| formula | symmetry | case | functional | bulk modulus [GPa] |
|---|---|---|---|---|
| orthorhombic CoNi intermetallic | Pmma | at a pressure of 20 GPa | PET-OMat-S (machine-learned potential) | 301 |
| tetragonal FeCo2Pd intermetallic | P4/mmm | - | EAM (force field) | 166 |
| rhombohedral ordered In0.2Sc0.8N | R-3m | - | PET-OMat-S (machine-learned potential) | 187 |
| TaCr2Co5 | Cmmm | - | PBEsol | 269 |
| tetragonal Ta5Zn3 intermetallic | I4/mcm | - | PET-MAD-S 1.6 (machine-learned potential) | 166 |
| tetragonal ScPt6Cd intermetallic | P4/mmm | at the lattice parameters of ScPt6Zn | r2SCAN | 264 |
| rhombohedral magnesium hexafluorotitanate | R-3 | - | r2SCAN | 17 |
| rhombohedral LaOH | R-3m | - | MACE-MPA-0 (machine-learned potential) | 81 |
| CuZnO2 | P3m1 | - | SevenNet-l3i5 (machine-learned potential) | 110 |
| cubic VZn7 intermetallic | Fm-3m | - | SevenNet-0 (machine-learned potential) | 102 |
| hexagonal potassium lutetium telluride KLuTe2 | P6_3/mmc | - | HSE06 | 30 |
| TiMnPd6 | P4/mmm | at 10 GPa | r2SCAN | 227 |
| monoclinic Fe6Al2PN | C2/m | - | PET-OMat-S (machine-learned potential) | 143 |
| tetragonal ZrNbSi2As2 | P4mm | - | r2SCAN | 143 |
| trigonal Ti2SiWC4 | P3m1 | - | MACE-MPA-0 (machine-learned potential) | 157 |
| monoclinic strontium cadmium tin germanide Sr3Cd2SnGe | C2/m | - | PET-OMat-S (machine-learned potential) | 30 |